Simulation summary

Crystal & System & Functional & Remark & Result \\
\hline
bixbyite In2O3 & Cd_In center, charge +1, spin 1, on the In site with 6 O at a mean 2.19 Å, about C2 symmetry, nucleus: O with 3 In at 2.16 to 2.19 Å and 1 Cd at 2.25 Å, 2.84 Å from the atom with the most spin, mean of 2 alike & DD-PBE0 on HSE06 geometries & a lower, rearranged state exists & isotropic ¹⁷O hyperfine coupling a -5.66 MHz; axial ¹⁷O hyperfine coupling b (A∥ = a + 2b) -10.2 MHz; quadrupole coupling eQVzz/h of ¹⁷O -2.36 MHz; net spin on the atom (in its Voronoi cell) 0.123 electrons \\
2H-MoS2 & Se_S-Re_Mo pair, 2H stacking, cell parameters taken from experiment, defect charge -1 & r²SCAN & - & Bader charge of S (mean over 2 atoms 4.2 Å from the defect's centre) -0.64 e; Bader charge of S (one atom 4.8 Å from the defect's centre) -0.64 e; Bader charge of Mo (one atom 5.3 Å from the defect's centre) 1.22 e \\
gaseous CrO2(OH)(OiPr) & name: hydroxo(isopropoxo)dioxochromium & ωB97M-V without VV10//ωB97X-D3(BJ) & not checked against measurements & mean static electronic polarizability 13.0 Å³ \\
amorphous HfO2 on amorphous In3GaZn2O8 & Hf atom (bonded to 5 O at 1.96 to 2.07 Å; 2.3 Å from the defect's centre; 2.1 Å into the amorphous HfO2 from the interface) at an O vacancy with added 2 H (charge +4; at the interface) in a stack & PBEsol ΔSCF on HSE06 geometries & atoms' shifts narrowly missed their lab check; one small model of the interface; includes a wider rearrangement of the stack; the passivant doesn't stay bonded at the defect; the frozen core made Hf's shifts 21% too large in test molecules & core-level Hf 4f binding-energy shift (relative to the mean line inside the amorphous HfO2 without the defect) 0.84 eV; initial-state part of the Hf 4f shift (relative to the mean line inside the amorphous HfO2 without the defect) 0.81 eV; final-state (screening) part of the Hf 4f shift (relative to the mean line inside the amorphous HfO2 without the defect) 0.03 eV \\
self-trapped holes (a peroxide at charge +2) in amorphous InGaZnO4 (cooled at 3 K/ps) & on atoms within a few Å of an O site at the top of the valence band, originally bonded to Ga at 1.86 Å, Zn at 2.01 Å, Ga at 2.08 Å, Zn at 2.16 Å & DD-PBE0 & a learned potential made the glass; not checked against measurements, and a related check on crystals missed; a single hole may be bound too weakly; one site in one model; includes a lasting rearrangement of the glass & effective correlation energy U -0.72 eV \\
ligand redistribution WOCl4(g) + Ga(CH3)3(g) → WO(CH3)Cl3(g) + Ga(CH3)2Cl(g) & - & ωB97X-D3(BJ) & - & reaction entropy at 298 K and 1 bar 11.0 J/(mol K); zero-point contribution to the reaction enthalpy 4.1 kJ/mol \\
amorphous SiO2 with one OH group per six Si atoms (Si36O75H6 model) & reaction Si-O + CH3OH → Si-OCH3 + H-O of one molecule with one Si-O bond, attack at the Si of one SiO4 unit, 1.61 Å bond picked for low final-state energy, leaving O shared by 2 Si with a bridging angle of 141° & transition-state theory on r²SCAN+rVV10 & not checked against measurements; the glass is a bond-switching model; no tunnelling or back reaction & log10 of the prefactor in s⁻¹ (including the zero-point term, 900 °C) 13.5 \\
AlN with dual cation substitution by Be (25%) and Si (25%) in the layered-hexagonal (h-BN-type) phase, layers held planar & unstressed, disorder represented by a single Al24Be12Si12N48 quasirandom cell & HSE06 on r²SCAN+rVV10 geometries & this method missed its lab check & computed band gap (counting any defect levels) 3.33 eV \\
amorphous Ga-Zn oxide (Ga:Zn = 2:1) & O atom (bonded to 2 Ga and 1 Zn; 2.87 Å from the defect) at an O vacancy holding one H (charge +1; as H on metal; the missing O was bonded to 2 Ga and 1 Zn; nearest metals Ga at 1.7 Å, Zn at 2.0 Å, Ga at 2.5 Å, Zn at 2.9 Å and Ga at 3.1 Å) & HSE06 on r²SCAN geometries & such values missed their lab check; a learned potential made the glass; includes a lasting rearrangement of the glass & quadrupole coupling C_Q of ¹⁷O 4.85 MHz \\
cyclo[CCCH2CH2CCCHCH](ads) on Ir(100) & - & rev-vdW-DF2 & - & net Bader charge on the adsorbate -0.63 e; work function change on adsorption (one adsorbate per 1.19 nm²) -0.99 eV; highest harmonic wavenumber of the adsorbate 3064 cm-1 \\
aqueous-phase attack of the OH⁻ ion that cleaves the Si–N bond of Si(NH2)2F-NHSiH3 (a cluster representing silicon nitride) & 6 additional explicit H₂O, etchant at 1 mol L⁻¹, associative reaction path & ωB97M-V/C-PCM//B3LYP-D4 & this method missed its lab check & Gibbs energy of the reactant complex relative to the separated reactants (25 °C) 29.1 kJ/mol; Gibbs energy of the first transition state relative to the separated reactants (Si-O forms and H transfer, 25 °C) 47.1 kJ/mol; Gibbs energy of the first intermediate relative to the separated reactants (adduct, 25 °C) -11.2 kJ/mol; Gibbs energy of the second transition state relative to the separated reactants (H transfer, 25 °C) 29.3 kJ/mol; Gibbs energy of the second intermediate relative to the separated reactants (adduct, 25 °C) 30.6 kJ/mol; Gibbs energy of the product complex relative to the separated reactants (25 °C) -36.8 kJ/mol \\
the reaction AlH(CH3)2* → AlH(CH3)* + CH3* on Al/Ir-terminated IrAl(110) precovered with 7.8 Cl per nm² & 1.02 nm² cell & r²SCAN+rVV10//rev-vdW-DF2 & the same calculation in rev-vdW-DF2 missed its lab check on clean surfaces' barriers; an adsorbed state may be short-lived; it may split as it lands; the saddle has no imaginary mode on a rigid slab; the surface itself rearranges; the layer rearranges into a higher form than its reference, and a lower one may exist; the barrier may be too low, as DFT didn't follow the whole path & activation barrier from the adsorbed reactant 0.41 eV \\
hydrogen interstitial close to the amorphous Al2O3/amorphous Si3N4 interface & host a-Si3N4, depth from interface 2: 1.1 Å, bonded neighbors: 1 O at q = +1, 1 Al and 1 Si at q = -1, Fermi level: VBM of a-Si3N4, reservoir: H2 molecules & HISS & one site in one model; not checked against measurements & formation energy (charge 0) 1.68 eV; formation energy (charge -1) 3.13 eV \\
bare rutile SnO2(110) & ordered monolayer of the phosphonic acid C6H2F5O3P (R-PO(OH)2 → RPO3H* + H*, R = pentafluorophenyl, H* on a surface anion), surface density 2.33 molecules per nm², 1 in each cell & rev-vdW-DF2 & this kind of calculation missed its lab check; sensitive to the slab's thickness; such changes were mostly too negative; protons moved, so the layer isn't quite the equation's product & change in work function on coating (the step in the vacuum level, with no band bending) -0.03 eV \\
single W atom adsorbed on clean TiC(100) & - & transition-state theory on RPBE with r²SCAN+rVV10's prefactor & the same calculation in r2SCAN+rVV10 missed its lab check on barriers & rate per path of hopping in the easiest direction (25 °C) 8.8e-10 s⁻¹; rate per path of hopping in the easiest direction (100 °C) 2.2e-05 s⁻¹; rate per path of hopping in the easiest direction (250 °C) 2.3 s⁻¹; rate per path of hopping in the easiest direction (400 °C) 1400 s⁻¹ \\
amorphous In-Ga-Zn oxide (In:Ga:Zn = 3:2:1) & O atom (bonded to 1 In and 2 Ga; 2.78 Å from the defect) at an O vacancy holding two H (charge 0; as two H on metals; the missing O was bonded to 2 In and 2 Ga; nearest metals Ga at 1.6 Å, Ga at 1.9 Å, In at 2.9 Å, In at 3.4 Å and In at 3.5 Å) & HSE06 on r²SCAN geometries & such values missed their lab check; a learned potential made the glass; includes a lasting rearrangement of the glass & quadrupole coupling C_Q of ¹⁷O 4.74 MHz \\
Ta(N(CH3)2)4(NH3)(ads) → Ta(N(CH3)2)3(NH3)(ads) + N(CH3)2(ads) on the N-terminated ε-TaN(10-11) surface & - & optB88-vdW//rev-vdW-DF2 & the same calculation in rev-vdW-DF2 missed its lab check & activation barrier from the adsorbed reactant 0.31 eV \\
monoclinic HfO2 & Sc_Hf center, charge +1, spin 1, about C1 symmetry, nucleus: Sc with 7 O at 2.11 to 2.21 Å, part of the defect, 2.16 Å from the atom with the most spin & DD-PBE0 on HSE06 geometries & not checked against measurements; a lower, rearranged state exists & quadrupole coupling eQVzz/h of ⁴⁵Sc 9.27 MHz \\
second transition state in the aqueous cleavage of the Si-O bond of Si(OH)3-OAs(OH)2 (a cluster model of arsenic-doped oxide) by two HF & 3 further explicit waters, etchant at 1 mol/L, its parts already together, associative path; at this point: 2 H transfers & ωB97M-V/SMD//B3LYP-D4 & - & Si-O Wiberg bond order (bond to the leaving group) 0.49; intrinsic atomic orbital charge on the central Si 1.90 e; intrinsic atomic orbital charge on the leaving O -0.88 e \\
isolated Ag atom adsorbed on the basal plane of single-layer 1T-PtS2 & - & transition-state theory on r²SCAN+rVV10 & this method missed its lab check on barriers; may depend on the cell and k-mesh & rate per path of hopping in the easiest direction (25 °C) 3.3e+08 s⁻¹; rate per path of hopping in the easiest direction (100 °C) 1.8e+09 s⁻¹; rate per path of hopping in the easiest direction (250 °C) 1.2e+10 s⁻¹; rate per path of hopping in the easiest direction (400 °C) 3.5e+10 s⁻¹ \\
Ga2O3 (amorphous) & O atom (bonded to 4 Ga; to 3 Ga without the defect; 3.95 Å from the defect) at interstitial H (charge +1; as a hydroxyl; nearest metals Ga at 2.3 Å, Ga at 2.4 Å, Ga at 2.4 Å, Ga at 2.5 Å and Ga at 2.9 Å) & LAK on r²SCAN geometries & such values missed their lab check; a learned potential made the glass & quadrupole coupling C_Q of ¹⁷O 1.83 MHz \\
α-In2Se3-type monolayer In2Se2Te (Se-In-Se-In-Te, bottom to top) & reversed form, fourfold metal above, in the cell of the polar form with fourfold metal below & r²SCAN+rVV10 & not checked against measurements & shortest In-Se distance (In with 6 neighbors) 2.71 Å; longest In-Se distance (In with 6 neighbors) 2.91 Å; In-Se distance (In with 4 neighbors) 2.51 Å; In-Te distance (In with 4 neighbors) 2.80 Å \\
CH3CH2OH(ads) on Ru(0001) at a preadsorbed dmpd coverage of 1.3 nm⁻² & 1.59 nm² cell, dmpd: 2,4-dimethylpentadienyl & rev-vdW-DF2 & - & net Bader charge on the adsorbate -0.04 e; work function change on adsorption -0.27 eV; highest harmonic wavenumber of the adsorbate 3374 cm-1 \\
antipolar Pbca-Hf0.25Zr0.75O2 with 3.12% of the host cations replaced by magnesium and 1.56% of the oxygen sites left vacant to compensate & unstressed, disorder represented by a single Zr24Hf7MgO63 quasirandom cell & GGA-PBEsol & not checked against measurements & shortest edge of the pseudocubic cell 5.013 Å; middle edge of the pseudocubic cell 5.077 Å; longest edge of the pseudocubic cell 5.233 Å \\
amorphous indium-gallium oxide (1:5 In:Ga) & O atom (bonded to 2 In and 2 Ga; 3.99 Å from the defect) at an O vacancy (charge 0; the missing O was bonded to 3 Ga; nearest metals Ga at 1.9 Å, Ga at 2.2 Å, Ga at 2.4 Å, Ga at 2.6 Å and Ga at 3.9 Å) & r²SCAN & such values missed their lab check; a learned potential made the glass & quadrupole coupling C_Q of ¹⁷O 1.94 MHz; field-gradient asymmetry η 0.89 \\
bare Ni(111) surface & ordered monolayer of the phosphonic acid C18H39O3P (R-PO(OH)2 → RPO3H* + ½ H2, R = octadecyl) & r²SCAN+rVV10 on rev-vdW-DF2 geometries & not checked against measurements; a small difference, which magnifies errors & reaction energy per added molecule (on going from 3.21 to 3.85 per nm², negative if favourable) -2.8 eV; reaction energy per added molecule (on going from 3.85 to 4.81 per nm², negative if favourable) -3.3 eV \\
ligand redistribution RhH(CO)4(g) + Zn(C2H5)2(g) → Rh(C2H5)(CO)4(g) + ZnH(C2H5)(g) & - & r²SCAN-D4 on a saddle from the learned potential OrbMol-v2 & not checked against measurements; DFT didn't confirm this saddle & transition-state electronic energy relative to the separated reactants (singlet path) 214.7 kJ/mol \\
GeH(OH)2–SiH3 + H2O (aqueous Ge–Si cleavage assisted by H3PO4, SiGe cluster model) & with 3 extra water molecules treated explicitly, 1 mol L⁻¹ etchant, direct pathway involving no adduct & PBE0-D3(BJ)/SMD//B3LYP-D4 & this method missed its lab check & Gibbs energy of the reactant complex relative to the separated reactants (25 °C) 2.4 kJ/mol; Gibbs energy of the first transition state relative to the separated reactants (Ge-O forms, Ge-Si breaks and H transfer, 25 °C) 151.6 kJ/mol; Gibbs energy of the intermediate relative to the separated reactants (with the bond broken and a new group on the center, 25 °C) 137.8 kJ/mol; Gibbs energy of the second transition state relative to the separated reactants (2 H transfers, 25 °C) 151.1 kJ/mol; Gibbs energy of the product complex relative to the separated reactants (25 °C) -6.8 kJ/mol \\
interstitial O near the interface of amorphous SiO2 on amorphous InGaZnO4 & 1.8 Å into the amorphous InGaZnO4 from interface 1, bonded to 1 In + 1 Si + 1 Zn at charge +2, bonded to 1 In + 1 Si + 1 Zn at charge -2 & HSE & one site in one model; the defect moves or rebonds away from this site; its depth differs with its charge & net spin moment (charge state -2) 0.00 μB; length of the O atom's shortest bond, to Si (charge state -2) 1.598 Å; intrinsic atomic orbital (IAO) charge of the O atom (charge state -2) -1.01 e \\
Ir_i in a-Si:H ([H] = 10 at.%) & q = 0, ensemble mean over amorphous models, lowest-energy site in each & DD-PBE0 on r²SCAN geometries & not checked against measurements; a learned potential made the glass; an electronic state is unsure; the glass settled further in some cells & solution energy (against a free Ir atom) -8.09 eV \\
elementary step *CH3NC → *CH2NC + *H on the Si/Ti-terminated (131) facet of TiSi2 (C54 structure, a < b < c) & - & RPBE//rev-vdW-DF2 & - & activation barrier from the adsorbed reactant 1.02 eV \\
polar orthorhombic (Pca21) HfO2 with Eu on 6.25% of the cation sites and compensating vacancies on 1.56% of the O sites & stress-free, one quasi-random Hf30Eu2O63 cell, uniform polarization reversal through the tetragonal structure & GGA-PBEsol & the same calculation in r2SCAN+rVV10 missed its lab check; the tetragonal structure is distorted; real films switch at far lower fields & intrinsic coercive field from the path's steepest slope (forward) 15.4 MV/cm; intrinsic coercive field from the path's steepest slope (backward) 11.2 MV/cm \\